compound & space group & system & method & result \\
\hline
lead(II) disulfate (PbS2O7) & #2 & gap: HSE06 & the Bethe-Salpeter equation (on r2SCAN's bands) & Eb^BSE (lowest singlet exciton) 1.007 eV; energy offset ΔE of the lowest optically bright exciton from the lowest singlet state 0.000 meV; total oscillator strength of the lowest bright exciton 0.16 per nm³; oscillator strength of the first bright exciton along its strongest polarization direction 0.5 per nm³; singlet–triplet exchange splitting of the lowest exciton 200.9 meV \\
Sc3B2N4 & #2 & - & r²SCAN & volumetric mass density 3.87 g/cc; energy above the lowest-energy combination of other phases 353 meV atom⁻¹; cohesive energy per atom 6.29 eV/atom; electronic density of states at the Fermi level N(EF) 0.24 per eV per atom \\